amorphous Ga-Zn oxide (Ga:Zn = 5:1), Ga atom (bonded to 5 O; 3.56 Å from the defect) at interstitial H (charge +1; as a hydroxyl; nearest metals Ga at 2.3 Å, Ga at 2.8 Å, Ga at 2.9 Å, Zn at 2.9 Å and Ga at 3.1 Å); DFT-r2SCAN (remark: not checked against measurements; a learned potential made the glass; without the cell's charged background, about 0.2 eV higher per unit of positive charge; with the core hole its sign may differ); initial-state Ga 1s core-level binding energy shift relative to the Ga average in the defect-free film: -0.12 eV; defect-induced initial-state shift in the Ga 1s binding energy of the same atom: -0.01 eV
amorphous In-Ga-Zn-O (In:Ga:Zn = 2:3:1), Ga atom (bonded to 4 O; to 5 O without the defect; 3.93 Å from the defect) at interstitial H (charge -1; as a hydroxyl; nearest metals In at 2.6 Å, In at 2.7 Å, In at 2.7 Å, In at 2.8 Å and In at 2.9 Å); DFT-r2SCAN (remark: not checked against measurements; a learned potential made the glass; it may ionize in a larger cell; metals trap two of the electrons, and in HSE06 such forms are almost never as stable as charge +1; includes a lasting rearrangement of the glass; without the cell's charged background, about 0.2 eV higher per unit of positive charge; with the core hole its sign may differ); initial-state Ga 1s core-level binding energy shift relative to the Ga average in the defect-free film: 0.01 eV; defect-induced initial-state shift in the Ga 1s binding energy of the same atom: 0.05 eV
amorphous In-Ga-Zn-O (In:Ga:Zn = 1:1:4), Ga atom (bonded to 4 O; to 5 O without the defect; 3.96 Å from the defect) at an O vacancy (charge +2; the missing O was bonded to 4 Zn; nearest metals Zn at 1.9 Å, Zn at 2.0 Å, Zn at 2.2 Å, Zn at 2.5 Å and Zn at 3.4 Å); DFT-r2SCAN (remark: not checked against measurements; a learned potential made the glass; includes a lasting rearrangement of the glass; without the cell's charged background, about 0.2 eV higher per unit of positive charge; with the core hole its sign may differ); initial-state Ga 1s core-level binding energy shift relative to the Ga average in the defect-free film: 0.46 eV; defect-induced initial-state shift in the Ga 1s binding energy of the same atom: 0.29 eV
amorphous In-Ga-Zn-O (In:Ga:Zn = 1:2:1), Ga atom (bonded to 4 O; 2.96 Å from the defect) at interstitial H (charge -1; as a hydroxyl; nearest metals Ga at 2.4 Å, Ga at 2.4 Å, In at 2.8 Å, Ga at 2.9 Å and Ga at 3.0 Å); DFT-r2SCAN (remark: not checked against measurements; a learned potential made the glass; it may ionize in a larger cell; metals trap two of the electrons, and in HSE06 such forms are almost never as stable as charge +1; includes a lasting rearrangement of the glass; without the cell's charged background, about 0.2 eV higher per unit of positive charge; with the core hole its sign may differ); initial-state Ga 1s core-level binding energy shift relative to the Ga average in the defect-free film: 0.21 eV; defect-induced initial-state shift in the Ga 1s binding energy of the same atom: -0.01 eV
amorphous Ga-Zn oxide (Ga:Zn = 1:1), Ga atom (bonded to 4 O; 3.28 Å from the defect) at an O vacancy holding two H (charge +2; as one H on metal and a hydroxyl; the missing O was bonded to 2 Ga and 1 Zn; nearest metals Ga at 1.5 Å, Zn at 2.4 Å, Ga at 2.5 Å, Zn at 3.1 Å and Zn at 3.3 Å); DFT-r2SCAN (remark: not checked against measurements; a learned potential made the glass; without the cell's charged background, about 0.2 eV higher per unit of positive charge; with the core hole its sign may differ); initial-state Ga 1s core-level binding energy shift relative to the Ga average in the defect-free film: -0.06 eV; defect-induced initial-state shift in the Ga 1s binding energy of the same atom: 0.26 eV
amorphous Ga2O3, Ga atom (bonded to 5 O; 2.70 Å from the defect) at interstitial H (charge +1; as a hydroxyl; nearest metals Ga at 2.4 Å, Ga at 2.4 Å, Ga at 2.5 Å, Ga at 2.5 Å and Ga at 2.6 Å); DFT-r2SCAN (remark: not checked against measurements; a learned potential made the glass; without the cell's charged background, about 0.2 eV higher per unit of positive charge; with the core hole its sign may differ); initial-state Ga 1s core-level binding energy shift relative to the Ga average in the defect-free film: 0.30 eV; defect-induced initial-state shift in the Ga 1s binding energy of the same atom: 0.23 eV
indium gallium oxide (amorphous, 3 In per 1 Ga), Ga atom (bonded to 6 O; 3.71 Å from the defect) at interstitial H (charge -1; as H on metal; nearest metals In at 1.8 Å, In at 1.9 Å, In at 3.0 Å, In at 3.1 Å and In at 3.1 Å); DFT-r2SCAN (remark: not checked against measurements; a learned potential made the glass; usually not the lowest form at this charge; without the cell's charged background, about 0.2 eV higher per unit of positive charge; with the core hole its sign may differ); initial-state Ga 1s core-level binding energy shift relative to the Ga average in the defect-free film: -0.24 eV; defect-induced initial-state shift in the Ga 1s binding energy of the same atom: -0.51 eV
gallium zinc oxide (amorphous, 2 Ga per 1 Zn), Ga atom (bonded to 4 O; 3.15 Å from the defect) at interstitial H (charge -1; as H on metal; nearest metals Ga at 1.5 Å, Ga at 2.5 Å, Ga at 2.8 Å, Ga at 3.0 Å and Ga at 3.1 Å); DFT-r2SCAN (remark: not checked against measurements; a learned potential made the glass; usually not the lowest form at this charge; without the cell's charged background, about 0.2 eV higher per unit of positive charge; with the core hole its sign may differ); initial-state Ga 1s core-level binding energy shift relative to the Ga average in the defect-free film: -0.08 eV; defect-induced initial-state shift in the Ga 1s binding energy of the same atom: 0.00 eV